First-principles data

* trigonal Cd<sub>3</sub>Zn<sub>3</sub>S<sub>2</sub>Te<sub>4</sub> (P3m1), shear strain of +2.25% between the [1-100] and [0001] directions: DFT (PBEsol) (remark: doubtful: the gap is so narrow that the bands may be crossed or inverted) calculated direct gap E<sub>g</sub>,dir 0.020 eV